r2SCAN molecular dynamics run on slab of Si0.5Ge0.5(100)-(2×1) with each dimer atom capped by a single H and HF subsequently added at an areal density of 3.3 nm⁻², recoil ejection of F from the surface, single trajectory, topmost F bonded to 1 surface Si atom and given 8.195 eV of kinetic energy along the outward normal, 1.22 nm² supercell, T = 0 K finished: magnetic moment from the spin density inside the F's atomic spheres at a simulation time of 76.06 fs = 0.55 μB